Simulation summary

In<sub>6</sub>AsPS<sub>4</sub> (space group C2/m, No. 12) by DFT-PBEsol -> volume 21.5 Å³ per atom
Ga3AlN4 (space group R3m), -1.6% uniaxial strain along [11-20] by DFT-HSE06 -> volume 11.0 Å³ per atom
CuHfSrAs<sub>2</sub> (space group I-4m2, No. 119) by r²SCAN+rVV10 -> volume 22.1 Å³ per atom
HgK<sub>4</sub>Sb<sub>2</sub> (space group R-3m, No. 166) by DFT-r2SCAN -> volume 44.5 Å³ per atom